Q: What does PBE0@PBE give for the (11-20) Al₂GaP₂As surface (No. 156) (5.9 Å film)?
A: The electron affinity χ is 4.5 eV.

Q: What does HSE06@PBE give for the (110) SiO₂ surface (No. 20) (4.3 Å film)?
A: The electron affinity χ is 2.3 eV.
In the lab, SiO2 (phase not stated) shows an electron affinity of 0.9 eV.

Task: estimate the DFT-LDA result for the (11-20) surface of PbSnSTe (R3m) (8.6 Å film).
Answer: electron affinity χ 4.0 eV

Q: What does DFT (PBEsol) give for the (010) surface of SnSi3 (Fmm2) (14.5 Å film, hydrogen-capped)?
A: The electron affinity χ is 3.9 eV.

Task: estimate the DFT (PBE) result for the (100) CsAuO surface (No. 63) (5.8 Å film).
Answer: electron affinity χ 1.3 eV

Q: What does DFT (PBEsol) give for the (010) surface of Cd2ZnTe3 (Imm2) (6.7 Å film)?
A: The electron affinity χ is 3.6 eV.

Task: estimate the r2SCAN+D3(BJ) result for a sheet of Sb₂SeTe₂ (No. 160) (2 layers) (remark: doubtful).
Answer: electron affinity χ 4.0 eV

Task: estimate the RPBE result for the (11-20) Mg₂HgZn₂Te₅ surface (No. 160) (4.5 Å film).
Answer: electron affinity χ 3.0 eV

Q: What does r2SCAN+D3(BJ) give for a sheet of ordered SnS₁.₅Se₀.₅ (No. 11) (1 layer)?
A: The electron affinity χ is 5.1 eV.

Task: estimate the DFT (PBEsol) result for the (11-20) ordered InAs₀.₈Sb₀.₂ surface (No. 160) (4.4 Å film).
Answer: electron affinity χ 3.7 eV

Task: estimate the DFT-LDA result for a sheet of AgNO₂ (No. 44) (2 layers).
Answer: electron affinity χ 6.1 eV

Task: estimate the HSE06@PBE result for a sheet of GeP (C2/m) (2 layers).
Answer: electron affinity χ 3.9 eV

Q: What does HSE06@PBE give for a sheet of ordered MoS₀.₅Se₁.₅ (No. 8) (2 layers) (remark: doubtful)?
A: The electron affinity χ is 3.4 eV.

Task: estimate the PBE+rVV10L result for a sheet of As₂Se₃ (No. 12) (2 layers).
Answer: electron affinity χ 4.5 eV

Task: estimate the HSEsol result for the (010) Ge₃SSeTe surface (No. 8) (10.0 Å film).
Answer: electron affinity χ 4.3 eV

Task: estimate the HSE06@PBE result for the (11-20) ordered PbS₀.₅Se₀.₅ surface (No. 156) (7.6 Å film).
Answer: electron affinity χ 2.9 eV

Q: What does optB86b-vdW give for a sheet of Al₅GaSe₆ (remark: doubtful)?
A: The electron affinity χ is 3.8 eV.

Q: What does r2SCAN+D3(BJ) give for a sheet of 24H-CdI₂ (3 layers)?
A: The electron affinity χ is 3.8 eV.

Task: estimate the HSE06@PBE result for a sheet of ZrSn₂S₆ (No. 12) (2 layers).
Answer: electron affinity χ 5.3 eV

Q: What does HSEsol give for a sheet of ordered InTe₀.₅S₀.₅ (remark: doubtful)?
A: The electron affinity χ is 3.9 eV.

Task: estimate the HSE06@PBE result for the (11-20) HgZnSSe surface (No. 160) (4.1 Å film).
Answer: electron affinity χ 3.7 eV

Q: What does PBE+D3(BJ) give for the (11-20) In₂Al₃P₂As₃ surface (No. 160) (8.1 Å film)?
A: The electron affinity χ is 4.0 eV.

Q: What does DFT (PBEsol) give for a sheet of WSeTe (under +1.2% of biaxial strain in its plane) (remark: doubtful)?
A: The electron affinity χ is 4.0 eV.

Task: estimate the DFT (PBE) result for the (110) ZB GaAs surface (14.2 Å film).
Answer: electron affinity χ 4.1 eV
Experimentally, the (110) surface of GaAs (F-43m) has an electron affinity of 4.07 eV (single crystal, (110) face, photoelectric threshold minus gap).

Q: What does DFT-LDA give for a sheet of ordered In₀.₅Ga₀.₅Te (No. 186) (3 layers) (remark: doubtful)?
A: The electron affinity χ is 4.4 eV.

Task: estimate the HSE06@PBE result for the (11-20) surface of YAlO3 (R-3c) (5.3 Å film).
Answer: electron affinity χ 2.0 eV

Q: What does rev-vdW-DF2 give for a sheet of SnPbO₂ (No. 129) (2 layers)?
A: The electron affinity χ is 3.7 eV.

Q: What does HSE06@PBE give for the (001) tetragonal BaO₂ surface (10.1 Å film)?
A: The electron affinity χ is 1.6 eV.

Q: What does r2SCAN meta-GGA give for the (11-20) Li₂NbBiO₆ surface (No. 148) (7.8 Å film)?
A: The electron affinity χ is 5.8 eV.

Task: estimate the PBEsol+D3(BJ) result for a sheet of InS (No. 194) (1 layer).
Answer: electron affinity χ 4.5 eV

Task: estimate the DFT (PBE) result for the (100) surface of cristobalite-type BAsO4 (I-4) (4.5 Å film).
Answer: electron affinity χ 3.6 eV

Task: estimate the HSE06@PBE result for the (010) ordered Mg₀.₆Cd₀.₄O surface (No. 71) (8.9 Å film).
Answer: electron affinity χ 3.1 eV